Relaxed structures from a DFT study of Ag at the coincidence interface of Ru(0001) with Al-terminated α-Al2O3(0001)

They can include metastable forms and reference structures, such as a clean host or a free molecule. Learned potentials proposed many of the starting structures, and made any amorphous part.

A periodic cell (AgAl32O48Ru83), relaxed in r2SCAN with the first 28 atoms held:
164
Lattice="8.113 4.684 0 -8.113 4.684 0 0 0 24.559" pbc="T T T"
O 1.325 0.843 20.121
O 0.068 3.117 20.121
O 2.665 3.068 20.121
O -2.732 3.185 20.121
O 5.381 3.185 20.121
O -1.391 5.41 20.121
O 6.722 5.41 20.121
O -3.988 5.459 20.121
O 1.325 5.527 20.121
O 4.125 5.459 20.121
O 0.068 7.801 20.121
O 2.665 7.752 20.121
Al -1.352 2.343 20.735
Al -5.408 4.685 20.735
Al 2.705 4.685 20.735
Al -1.352 7.027 20.735
Ru 0.008 1.559 23.191
Ru 2.704 1.57 23.191
Ru -4.048 3.901 23.191
Ru -1.353 3.912 23.191
Ru 1.346 3.899 23.191
Ru 4.064 3.901 23.191
Ru 6.76 3.912 23.191
Ru -2.71 6.241 23.191
Ru 0.008 6.243 23.191
Ru 5.403 6.241 23.191
Ru 2.704 6.254 23.191
Ru 1.346 8.583 23.191
Ru -4.054 2.343 0.69
Ru -1.351 2.342 0.663
Ru 1.354 2.344 0.691
Ru 4.058 2.343 0.692
Ru -8.112 4.683 0.69
Ru -5.408 4.683 0.661
Ru -2.704 4.685 0.695
Ru 0.003 4.684 0.685
Ru 2.704 4.683 0.657
Ru 5.411 4.685 0.696
Ru -1.352 7.027 0.661
Ru 1.354 7.026 0.698
Ru -2.704 1.561 2.811
Ru 0.001 1.561 2.806
Ru 2.704 1.562 2.807
Ru -4.056 3.901 2.812
Ru -1.35 3.902 2.806
Ru 1.351 3.901 2.825
Ru 4.056 3.901 2.807
Ru -2.707 6.244 2.812
Ru 0.002 6.242 2.807
Ru 2.704 6.243 2.807
Ru -1.352 8.587 2.812
Ru 1.351 8.584 2.812
Ru -4.053 2.341 4.943
Ru -5.407 4.681 4.945
Ru 0 4.684 4.946
Ru 2.708 4.683 4.947
Ru -1.352 7.026 4.945
Ru 0.002 9.365 4.943
Ru -1.349 2.342 4.956
Ru 1.355 2.338 4.953
Ru -2.704 4.684 4.95
Ru 5.413 4.684 4.95
Ru -4.055 7.026 4.958
Ru 1.354 7.023 4.962
Ru -0.005 1.549 7.073
Ru -2.702 1.562 7.094
Ru -4.053 3.899 7.088
Ru -1.356 3.899 7.076
Ru 1.353 3.901 7.082
Ru 4.067 3.896 7.075
Ru -5.399 6.237 7.074
Ru -2.707 6.245 7.096
Ru -0.001 6.247 7.075
Ru 2.711 6.252 7.073
Ru -1.348 8.585 7.088
Ru 1.351 8.583 7.094
Ru -4.045 2.348 9.229
Ru -1.337 2.348 9.226
Ru 1.358 2.336 9.155
Ru 4.048 2.346 9.243
Ru -5.406 4.671 9.213
Ru -2.709 4.683 9.218
Ru 0 4.684 9.169
Ru 2.712 4.681 9.155
Ru 5.422 4.688 9.211
Ru -1.353 7.03 9.219
Ru 1.354 7.01 9.224
Ru 0.001 9.354 9.229
Ru -2.641 1.53 11.278
Ru -0.002 1.589 11.264
Ru -1.435 3.87 11.285
Ru 6.697 3.878 11.268
Ru -4.06 3.971 11.268
Ru 4.098 3.968 11.273
Ru -5.452 6.184 11.272
Ru -2.65 6.208 11.273
Ru 2.674 6.238 11.263
Ru -0.006 6.329 11.284
Ru 1.407 8.538 11.278
Ag 1.388 3.883 11.374
Al 4.046 2.345 13.271
Al -0.007 4.683 13.303
Al 8.106 4.685 13.285
Al 4.047 7.027 13.287
O 2.566 1.536 13.587
O 0.028 1.688 13.59
O -1.491 3.865 13.586
O 6.626 3.868 13.584
O -4.033 4.033 13.584
O 4.071 4.032 13.592
O -2.617 6.156 13.58
O 2.572 6.204 13.594
O 5.497 6.153 13.576
O 0.029 6.378 13.585
O 1.442 8.497 13.583
O 1.386 3.826 13.776
Al -1.358 2.338 14.575
Al -5.415 4.693 14.571
Al 2.698 4.687 14.609
Al -1.357 7.027 14.571
Al -2.712 4.684 14.835
Al 5.403 4.681 14.835
Al 1.351 7.027 14.846
Al 1.343 2.356 14.878
O -1.346 0.869 15.738
O -2.639 3.065 15.736
O -5.398 3.225 15.743
O -4.148 5.431 15.741
O 3.974 5.431 15.748
O -1.339 5.557 15.736
O -2.627 7.746 15.744
O -0.093 7.771 15.742
O -0.117 3.067 15.788
O 2.725 3.221 15.788
O -6.686 5.408 15.75
O 1.441 5.434 15.793
Al -4.057 2.344 16.699
Al -0.001 4.688 16.706
Al 8.107 4.684 16.699
Al -4.053 7.026 16.706
Al -1.347 2.348 17.191
Al -5.41 4.684 17.19
Al 2.703 4.683 17.205
Al -1.352 7.029 17.189
O -2.809 6.282 17.95
O 0.02 1.447 17.956
O 2.79 1.632 17.957
O -4.035 3.796 17.95
O 4.083 3.796 17.961
O 1.242 3.94 17.962
O -1.273 3.982 17.957
O 6.845 3.977 17.951
O 0.016 6.138 17.956
O 2.795 6.322 17.959
O 5.306 6.286 17.95
O 1.245 8.622 17.95
Al 1.352 2.341 19.024
Al -2.704 4.685 19.021
Al 5.409 4.686 19.022
Al 1.352 7.027 19.022
Al 0.001 0.001 19.277
Al -4.056 2.343 19.277
Al 4.057 2.344 19.279
Al -0.001 4.685 19.28

A periodic cell (AgAl32O48Ru83), relaxed in r2SCAN with the first 28 atoms held:
164
Lattice="8.113 4.684 0 -8.113 4.684 0 0 0 24.559" pbc="T T T"
O 1.325 0.843 20.121
O 0.068 3.117 20.121
O 2.665 3.068 20.121
O -2.732 3.185 20.121
O 5.381 3.185 20.121
O -1.391 5.41 20.121
O 6.722 5.41 20.121
O -3.988 5.459 20.121
O 1.325 5.527 20.121
O 4.125 5.459 20.121
O 0.068 7.801 20.121
O 2.665 7.752 20.121
Al -1.352 2.343 20.735
Al -5.408 4.685 20.735
Al 2.705 4.685 20.735
Al -1.352 7.027 20.735
Ru 0.008 1.559 23.191
Ru 2.704 1.57 23.191
Ru -4.048 3.901 23.191
Ru -1.353 3.912 23.191
Ru 1.346 3.899 23.191
Ru 4.064 3.901 23.191
Ru 6.76 3.912 23.191
Ru -2.71 6.241 23.191
Ru 0.008 6.243 23.191
Ru 5.403 6.241 23.191
Ru 2.704 6.254 23.191
Ru 1.346 8.583 23.191
Ru 0.001 0.001 0.694
Ru -4.054 2.342 0.693
Ru -1.351 2.342 0.659
Ru 1.353 2.342 0.694
Ru 4.056 2.342 0.692
Ru -5.409 4.686 0.659
Ru -2.703 4.685 0.702
Ru 0.001 4.687 0.693
Ru 2.705 4.685 0.665
Ru 5.41 4.685 0.694
Ru -1.35 7.027 0.659
Ru 1.353 7.027 0.694
Ru 0.001 1.563 2.816
Ru 2.702 1.563 2.82
Ru -4.057 3.902 2.814
Ru -1.351 3.904 2.815
Ru 1.349 3.903 2.814
Ru 4.057 3.902 2.814
Ru 6.758 3.904 2.816
Ru -2.706 6.246 2.814
Ru 0.001 6.246 2.82
Ru 2.704 6.248 2.814
Ru 5.408 6.244 2.82
Ru 1.352 8.585 2.816
Ru -1.353 2.349 4.95
Ru -1.357 7.022 4.949
Ru 0 0 4.957
Ru -4.054 2.341 4.953
Ru 4.054 2.341 4.952
Ru 1.354 2.35 4.956
Ru -5.402 4.683 4.95
Ru -2.704 4.685 4.955
Ru 0 4.686 4.953
Ru 2.704 4.685 4.95
Ru 5.401 4.682 4.955
Ru 1.358 7.022 4.955
Ru 0 1.572 7.038
Ru 6.749 3.898 7.038
Ru 1.36 8.582 7.038
Ru -2.704 1.562 7.097
Ru 2.703 1.561 7.097
Ru -4.052 3.896 7.091
Ru -1.35 3.911 7.091
Ru 1.348 3.912 7.092
Ru 4.05 3.896 7.091
Ru -2.713 6.245 7.091
Ru -0.001 6.246 7.097
Ru 2.712 6.244 7.092
Ru -4.054 2.342 9.248
Ru 4.055 2.342 9.248
Ru -1.362 2.37 9.237
Ru 1.365 2.371 9.236
Ru -5.377 4.681 9.237
Ru -2.703 4.686 9.233
Ru 0.001 4.687 9.248
Ru 2.706 4.685 9.234
Ru 5.38 4.681 9.235
Ru -1.369 7.003 9.237
Ru 1.371 7.004 9.236
Ag 0 0.001 9.255
Ru 2.632 1.525 11.285
Ru 0.004 1.728 11.343
Ru 6.616 3.824 11.343
Ru -1.405 3.882 11.292
Ru 1.402 3.877 11.291
Ru -4.048 3.961 11.29
Ru 4.057 3.961 11.292
Ru -2.658 6.211 11.291
Ru 2.655 6.218 11.292
Ru 5.477 6.202 11.284
Ru 0.004 6.327 11.284
Ru 1.495 8.502 11.343
Al 0.001 0.001 13.203
Al -4.052 2.341 13.291
Al 4.054 2.34 13.29
Al 0 4.688 13.291
O 2.574 1.524 13.59
O 0.035 1.677 13.611
O 1.445 3.813 13.598
O -1.477 3.869 13.597
O 6.644 3.877 13.612
O -4.024 4.03 13.597
O 4.09 4.029 13.597
O -2.611 6.155 13.597
O 2.58 6.211 13.597
O 5.507 6.152 13.59
O 0.033 6.378 13.59
O 1.435 8.5 13.612
Al -1.349 2.339 14.582
Al -5.412 4.684 14.582
Al 2.705 4.685 14.582
Al -1.35 7.031 14.582
Al 1.35 2.338 14.847
Al -2.704 4.685 14.845
Al 5.415 4.685 14.847
Al 1.35 7.031 14.847
O -2.628 3.065 15.746
O 2.716 3.218 15.748
O -4.144 5.429 15.747
O 1.429 5.408 15.748
O 3.969 5.428 15.748
O -1.339 5.56 15.746
O -1.345 0.883 15.761
O -0.089 3.086 15.751
O -5.396 3.219 15.751
O -6.676 5.409 15.761
O -2.627 7.749 15.751
O -0.091 7.763 15.761
Al 0.001 0.001 16.699
Al -4.056 2.343 16.702
Al 4.058 2.342 16.702
Al 0 4.684 16.702
Al -1.352 2.34 17.194
Al -5.411 4.686 17.194
Al 2.705 4.685 17.194
Al -1.349 7.028 17.194
O 0.023 1.452 17.955
O 2.791 1.637 17.955
O -4.035 3.795 17.953
O 4.079 3.794 17.953
O 1.247 3.94 17.953
O -1.268 3.977 17.952
O 6.846 3.979 17.955
O 0.022 6.134 17.955
O -2.808 6.282 17.952
O 2.789 6.32 17.953
O 5.301 6.284 17.955
O 1.246 8.624 17.955
Al 1.353 2.343 19.023
Al -2.704 4.685 19.021
Al 5.41 4.685 19.023
Al 1.353 7.027 19.023
Al 0.001 0.001 19.278
Al -4.056 2.343 19.279
Al 4.057 2.343 19.279
Al 0.001 4.685 19.279

A periodic cell (AgAl32O48Ru83), relaxed in r2SCAN with the first 28 atoms held:
164
Lattice="8.113 4.684 0 -8.113 4.684 0 0 0 24.559" pbc="T T T"
O 1.325 0.843 20.121
O 0.068 3.117 20.121
O 2.665 3.068 20.121
O -2.732 3.185 20.121
O 5.381 3.185 20.121
O -1.391 5.41 20.121
O 6.722 5.41 20.121
O -3.988 5.459 20.121
O 1.325 5.527 20.121
O 4.125 5.459 20.121
O 0.068 7.801 20.121
O 2.665 7.752 20.121
Al -1.352 2.343 20.735
Al -5.408 4.685 20.735
Al 2.705 4.685 20.735
Al -1.352 7.027 20.735
Ru 0.008 1.559 23.191
Ru 2.704 1.57 23.191
Ru -4.048 3.901 23.191
Ru -1.353 3.912 23.191
Ru 1.346 3.899 23.191
Ru 4.064 3.901 23.191
Ru 6.76 3.912 23.191
Ru -2.71 6.241 23.191
Ru 0.008 6.243 23.191
Ru 5.403 6.241 23.191
Ru 2.704 6.254 23.191
Ru 1.346 8.583 23.191
Ru 0.002 0.001 0.687
Ru -4.055 2.343 0.694
Ru -1.35 2.344 0.658
Ru 1.354 2.343 0.699
Ru 4.057 2.343 0.687
Ru -5.409 4.685 0.657
Ru -2.702 4.684 0.697
Ru 0.001 4.685 0.686
Ru 2.705 4.684 0.658
Ru 5.409 4.684 0.697
Ru -1.351 7.027 0.664
Ru 1.353 7.028 0.697
Ru -0.001 1.558 2.814
Ru 2.707 1.562 2.814
Ru -6.763 3.904 2.817
Ru -4.055 3.903 2.812
Ru -1.351 3.904 2.817
Ru 1.35 3.905 2.813
Ru 4.056 3.901 2.817
Ru 6.76 3.905 2.812
Ru -2.707 6.244 2.812
Ru 0.002 6.244 2.812
Ru 2.703 6.246 2.812
Ru 5.408 6.244 2.812
Ru -4.056 2.342 4.947
Ru -1.361 2.342 4.947
Ru -5.404 4.676 4.947
Ru -0.004 4.692 4.947
Ru 2.71 4.692 4.948
Ru -4.047 7.026 4.947
Ru -1.352 7.026 4.948
Ru -0.005 9.36 4.947
Ru 1.353 2.342 4.96
Ru -2.703 4.684 4.958
Ru 5.408 4.684 4.957
Ru 1.353 7.027 4.958
Ru -0.018 1.548 7.022
Ru 1.349 3.924 7.022
Ru -5.39 6.236 7.022
Ru -6.762 3.907 7.098
Ru -4.053 3.897 7.092
Ru -1.349 3.902 7.098
Ru 4.053 3.9 7.098
Ru -2.701 6.244 7.09
Ru -0.002 6.248 7.09
Ru 5.402 6.244 7.092
Ru 2.706 6.251 7.092
Ru -1.355 8.584 7.09
Ru -1.377 2.342 9.234
Ag 1.354 2.343 9.18
Ru -5.395 4.663 9.235
Ru -2.707 4.687 9.231
Ru -0.015 4.705 9.247
Ru 2.718 4.706 9.234
Ru 5.414 4.686 9.232
Ru -4.029 7.028 9.247
Ru -1.351 7.026 9.239
Ru 1.353 7.021 9.231
Ru -0.011 9.343 9.247
Ru -4.056 2.342 9.251
Ru -0.021 1.603 11.329
Ru -1.411 3.874 11.283
Ru 1.4 3.902 11.331
Ru 6.703 3.878 11.29
Ru -4.054 3.977 11.291
Ru 4.061 3.969 11.283
Ru -5.433 6.205 11.331
Ru -2.653 6.207 11.289
Ru 2.641 6.21 11.292
Ru 5.472 6.207 11.291
Ru 0.009 6.307 11.289
Ru 1.407 8.551 11.283
Al -0.001 0.007 13.288
Al -4.056 2.342 13.283
Al 0.007 4.682 13.289
Al -4.06 7.022 13.288
O 2.575 1.53 13.622
O 0.039 1.691 13.623
O 1.446 3.806 13.623
O -1.475 3.869 13.591
O 6.636 3.869 13.596
O -4.023 4.03 13.599
O 4.089 4.029 13.592
O -2.61 6.154 13.596
O 2.579 6.211 13.599
O 5.503 6.154 13.598
O 0.034 6.372 13.596
O 1.445 8.498 13.592
Al -1.352 2.344 14.585
Al -5.409 4.683 14.585
Al 2.707 4.684 14.585
Al -1.351 7.027 14.579
Al -2.704 4.685 14.844
Al 5.41 4.684 14.844
Al 1.352 7.026 14.844
Al 1.353 2.342 14.86
O -2.627 3.067 15.749
O -5.397 3.217 15.749
O 3.97 5.427 15.75
O -1.339 5.561 15.749
O -2.626 7.749 15.749
O -0.089 7.769 15.749
O -1.342 0.877 15.754
O -0.092 3.085 15.762
O 2.719 3.222 15.762
O -6.681 5.404 15.762
O -4.143 5.425 15.754
O 1.431 5.409 15.754
Al -4.056 2.342 16.702
Al 0.001 4.686 16.705
Al 8.112 4.684 16.704
Al -4.054 7.026 16.705
Al -1.35 2.344 17.195
Al -5.41 4.685 17.195
Al 2.705 4.683 17.195
Al -1.352 7.027 17.193
O 0.022 1.451 17.956
O 2.79 1.636 17.956
O -4.035 3.793 17.954
O 4.08 3.794 17.956
O 1.246 3.941 17.956
O -1.268 3.979 17.956
O 6.846 3.977 17.954
O 0.022 6.136 17.954
O -2.809 6.282 17.953
O 2.79 6.319 17.954
O 5.303 6.283 17.953
O 1.246 8.623 17.956
Al 1.353 2.343 19.023
Al -2.704 4.685 19.023
Al 5.41 4.685 19.023
Al 1.353 7.026 19.023
Al 0.001 0.001 19.28
Al -4.056 2.343 19.279
Al 4.057 2.343 19.28
Al 0.001 4.685 19.28

A periodic cell (AgAl32O48Ru83), relaxed in r2SCAN with the first 28 atoms held:
164
Lattice="8.113 4.684 0 -8.113 4.684 0 0 0 24.559" pbc="T T T"
O 1.325 0.843 20.121
O 0.068 3.117 20.121
O 2.665 3.068 20.121
O -2.732 3.185 20.121
O 5.381 3.185 20.121
O -1.391 5.41 20.121
O 6.722 5.41 20.121
O -3.988 5.459 20.121
O 1.325 5.527 20.121
O 4.125 5.459 20.121
O 0.068 7.801 20.121
O 2.665 7.752 20.121
Al -1.352 2.343 20.735
Al -5.408 4.685 20.735
Al 2.705 4.685 20.735
Al -1.352 7.027 20.735
Ru 0.008 1.559 23.191
Ru 2.704 1.57 23.191
Ru -4.048 3.901 23.191
Ru -1.353 3.912 23.191
Ru 1.346 3.899 23.191
Ru 4.064 3.901 23.191
Ru 6.76 3.912 23.191
Ru -2.71 6.241 23.191
Ru 0.008 6.243 23.191
Ru 5.403 6.241 23.191
Ru 2.704 6.254 23.191
Ru 1.346 8.583 23.191
Ru 0.001 0.001 0.687
Ru -4.056 2.344 0.687
Ru -1.351 2.343 0.66
Ru 1.353 2.343 0.693
Ru 4.058 2.343 0.694
Ru -5.407 4.684 0.661
Ru -2.703 4.685 0.693
Ru 0.001 4.685 0.687
Ru 2.704 4.684 0.661
Ru 5.41 4.685 0.693
Ru -1.351 7.028 0.661
Ru 1.353 7.027 0.699
Ru 0.002 1.559 2.813
Ru 2.703 1.562 2.812
Ru -6.762 3.904 2.812
Ru -4.054 3.902 2.817
Ru -1.352 3.907 2.813
Ru 1.349 3.902 2.817
Ru 4.057 3.903 2.812
Ru 6.761 3.907 2.817
Ru -2.705 6.245 2.812
Ru -0.001 6.244 2.812
Ru 2.705 6.247 2.812
Ru 5.405 6.244 2.813
Ru 4.056 2.343 4.947
Ru 0.004 4.693 4.947
Ru 4.048 7.026 4.947
Ru 0.005 9.361 4.947
Ru -1.352 2.343 4.955
Ru 1.362 2.342 4.953
Ru -5.407 4.684 4.952
Ru -2.708 4.693 4.953
Ru 2.703 4.684 4.951
Ru 5.403 4.677 4.952
Ru -1.351 7.028 4.952
Ru 1.352 7.027 4.953
Ru 0.016 1.55 7.023
Ru -1.351 3.924 7.023
Ru 5.389 6.237 7.024
Ru -4.054 3.901 7.096
Ru 1.348 3.903 7.097
Ru 4.051 3.898 7.092
Ru 6.761 3.907 7.096
Ru -5.403 6.244 7.091
Ru 0.001 6.249 7.089
Ru 2.7 6.245 7.089
Ru -2.708 6.251 7.092
Ru 1.353 8.585 7.089
Ag -1.351 2.343 9.187
Ru 1.379 2.343 9.232
Ru 4.056 2.342 9.25
Ru -5.412 4.687 9.232
Ru -2.716 4.707 9.232
Ru 0.016 4.707 9.246
Ru 2.709 4.688 9.233
Ru 5.396 4.662 9.232
Ru -1.351 7.022 9.232
Ru 1.353 7.027 9.238
Ru 4.029 7.029 9.246
Ru 0.011 9.344 9.246
Ru 2.639 1.53 11.291
Ru 0.034 1.602 11.331
Ru -6.707 3.873 11.288
Ru -1.404 3.913 11.331
Ru 1.406 3.867 11.282
Ru 6.702 3.875 11.283
Ru -4.052 3.969 11.282
Ru 4.062 3.977 11.291
Ru -2.643 6.205 11.29
Ru 2.65 6.215 11.29
Ru 5.428 6.197 11.33
Ru 0 6.309 11.289
Al 0.002 0.007 13.289
Al -4.051 2.338 13.289
Al 4.057 2.342 13.281
Al -0.005 4.683 13.289
O 2.579 1.528 13.599
O 0.033 1.692 13.621
O 1.445 3.813 13.591
O -1.48 3.867 13.621
O 6.636 3.87 13.59
O -4.023 4.029 13.591
O 4.09 4.03 13.599
O -2.611 6.154 13.599
O 2.579 6.212 13.596
O 5.505 6.153 13.621
O 0.034 6.372 13.596
O 1.445 8.496 13.596
Al -1.352 2.343 14.597
Al -5.407 4.684 14.579
Al 2.704 4.684 14.579
Al -1.351 7.028 14.579
Al 1.352 2.342 14.85
Al -2.703 4.684 14.85
Al 5.409 4.686 14.85
Al 1.353 7.027 14.843
O -5.395 3.218 15.748
O 1.429 5.407 15.748
O -0.088 7.771 15.748
O -1.341 0.876 15.761
O -2.627 3.067 15.761
O -0.086 3.085 15.761
O 2.716 3.22 15.75
O -6.68 5.406 15.754
O -4.145 5.426 15.75
O 3.965 5.426 15.754
O -1.34 5.565 15.754
O -2.625 7.75 15.75
Al -4.057 2.342 16.704
Al 4.057 2.343 16.702
Al -8.111 4.684 16.704
Al 0.001 4.686 16.704
Al -1.352 2.343 17.201
Al -5.409 4.685 17.193
Al 2.706 4.685 17.193
Al -1.352 7.026 17.193
O 0.023 1.451 17.957
O 2.79 1.636 17.953
O -4.036 3.794 17.955
O 4.079 3.794 17.953
O 1.248 3.942 17.955
O -1.267 3.979 17.957
O 6.847 3.976 17.955
O 0.023 6.137 17.954
O -2.81 6.282 17.953
O 2.789 6.32 17.953
O 5.302 6.282 17.957
O 1.247 8.624 17.953
Al 1.353 2.343 19.023
Al -2.704 4.685 19.023
Al 5.409 4.684 19.023
Al 1.353 7.027 19.023
Al 0.001 0.001 19.28
Al -4.056 2.343 19.28
Al 4.057 2.343 19.279
Al 0.001 4.685 19.28

A slab (AgAl32O48Ru83), relaxed in r2SCAN with the first 28 atoms held:
164
Lattice="8.113 4.684 0 -8.113 4.684 0 0 0 35.43" pbc="T T F"
O 1.324 0.843 13.208
O 0.068 3.117 13.208
O 2.665 3.068 13.208
O -2.732 3.185 13.208
O 5.381 3.185 13.208
O -1.392 5.41 13.208
O 6.721 5.41 13.208
O -3.989 5.459 13.208
O 1.324 5.527 13.208
O 4.124 5.459 13.208
O 0.068 7.801 13.208
O 2.665 7.752 13.208
Al -1.352 2.343 13.822
Al -5.409 4.685 13.822
Al 2.704 4.685 13.822
Al -1.352 7.027 13.822
Ru 0.008 1.559 16.278
Ru 2.703 1.57 16.278
Ru -4.049 3.901 16.278
Ru -1.353 3.912 16.278
Ru 1.346 3.899 16.278
Ru 4.064 3.901 16.278
Ru 6.76 3.912 16.278
Ru -2.711 6.241 16.278
Ru 0.008 6.243 16.278
Ru 5.402 6.241 16.278
Ru 2.703 6.254 16.278
Ru 1.346 8.583 16.278
Al 0 0.001 6.501
Al -4.056 2.343 6.501
Al 4.057 2.343 6.501
Al 0 4.685 6.501
O 2.595 1.543 6.692
O 0.039 1.667 6.692
O 1.423 3.818 6.692
O -1.462 3.885 6.692
O 6.651 3.885 6.692
O -4.018 4.009 6.692
O 4.095 4.009 6.692
O -2.633 6.16 6.692
O 2.595 6.227 6.692
O 5.48 6.16 6.692
O 0.039 6.351 6.692
O 1.423 8.502 6.692
Al -1.352 2.343 7.596
Al -5.409 4.685 7.596
Al 2.704 4.685 7.596
Al -1.352 7.027 7.596
Al 1.352 2.343 7.854
Al -2.704 4.685 7.854
Al 5.409 4.685 7.854
Al 1.352 7.027 7.854
O -1.35 0.883 8.86
O -2.617 3.071 8.86
O -0.089 3.074 8.86
O -5.407 3.225 8.86
O 2.706 3.225 8.86
O -6.673 5.413 8.86
O -4.145 5.416 8.86
O 1.44 5.413 8.86
O 3.968 5.416 8.86
O -1.35 5.567 8.86
O -2.617 7.755 8.86
O -0.089 7.758 8.86
Al 0 0.001 9.742
Al -4.056 2.343 9.742
Al 4.057 2.343 9.742
Al 0 4.685 9.742
Al -1.352 2.343 10.195
Al -5.409 4.685 10.195
Al 2.704 4.685 10.195
Al -1.352 7.027 10.195
O 0.01 1.455 11.06
O 2.792 1.625 11.06
O -4.046 3.797 11.06
O 4.067 3.797 11.06
O 1.254 3.949 11.059
O -1.264 3.967 11.059
O 6.849 3.967 11.06
O 0.01 6.139 11.06
O -2.802 6.291 11.059
O 2.792 6.309 11.059
O 5.311 6.291 11.059
O 1.254 8.633 11.059
Al 1.352 2.343 12.045
Al -2.704 4.685 12.045
Al 5.409 4.685 12.045
Al 1.352 7.027 12.045
Al 0 0.001 12.316
Al -4.056 2.343 12.316
Al 4.057 2.343 12.316
Al 0 4.685 12.316
Ru 0 0 18.331
Ru -4.055 2.343 18.331
Ru -1.352 2.343 18.307
Ru 1.353 2.345 18.328
Ru 4.056 2.344 18.332
Ru -5.409 4.684 18.306
Ru -2.705 4.685 18.334
Ru 0.002 4.684 18.325
Ru 2.702 4.684 18.301
Ru 5.41 4.685 18.334
Ru -1.353 7.027 18.306
Ru 1.353 7.026 18.336
Ru -2.705 1.562 20.462
Ru -0.001 1.563 20.457
Ru 2.702 1.563 20.457
Ru -4.058 3.903 20.46
Ru -1.352 3.903 20.457
Ru 1.35 3.903 20.473
Ru 4.054 3.903 20.457
Ru 6.759 3.904 20.46
Ru -2.708 6.246 20.462
Ru 0 6.244 20.457
Ru 2.702 6.244 20.457
Ru 1.35 8.585 20.462
Ru -4.057 2.343 22.598
Ru -1.352 2.343 22.61
Ru 1.351 2.343 22.601
Ru 4.054 2.343 22.614
Ru -5.41 4.684 22.595
Ru -2.707 4.684 22.598
Ru 0 4.684 22.6
Ru 2.702 4.683 22.597
Ru 5.408 4.684 22.598
Ru 8.111 4.683 22.597
Ru -1.354 7.027 22.595
Ru 1.351 7.025 22.614
Ru -2.702 1.563 24.744
Ru 0.004 1.562 24.737
Ru 2.696 1.562 24.737
Ru -4.058 3.904 24.732
Ru -1.35 3.908 24.737
Ru 1.351 3.904 24.746
Ru 4.051 3.909 24.737
Ru 6.76 3.904 24.732
Ru -2.709 6.247 24.743
Ru -0.005 6.239 24.737
Ru 2.705 6.239 24.737
Ru 1.35 8.584 24.743
Ru -4.051 2.349 26.866
Ru 4.045 2.35 26.877
Ru -1.34 2.35 26.876
Ru 1.353 2.362 26.856
Ru -5.406 4.678 26.864
Ru -2.711 4.687 26.867
Ru 0.016 4.676 26.855
Ru 2.688 4.676 26.854
Ru 5.416 4.686 26.866
Ru -1.357 7.033 26.864
Ru 1.352 7.014 26.878
Ru -0.002 9.363 26.866
Ru -0.028 1.507 28.92
Ru -2.696 1.567 28.914
Ru -4.056 3.905 28.908
Ru -1.414 3.908 28.92
Ru 4.118 3.908 28.92
Ru 6.761 3.905 28.908
Ru -5.382 6.194 28.92
Ru -2.714 6.252 28.914
Ru -0.032 6.296 28.92
Ru 2.737 6.298 28.92
Ru 1.352 8.578 28.914
Ag 1.352 3.905 29.347
